{"formula": "amorphous InGaZnO4", "case": "Ga atom (bonded to 5 O; 3.78 Å from the defect) at an O vacancy holding two H (charge +2; as one H on metal and a hydroxyl; the missing O was bonded to 2 In and 1 Ga; nearest metals Ga at 1.8 Å, In at 2.1 Å, In at 3.0 Å, Ga at 3.7 Å and Ga at 3.7 Å)", "xc": "DFT-r2SCAN", "remark": "not checked against measurements; a learned potential made the glass; without the cell's charged background, about 0.2 eV higher per unit of positive charge; with the core hole its sign may differ", "Ga 1s BE shift (initial state only) vs. mean Ga BE of the defect-free film [eV]": 0.16, "initial-state ΔBE(Ga 1s) vs. the same atom without the defect [eV]": 0.11}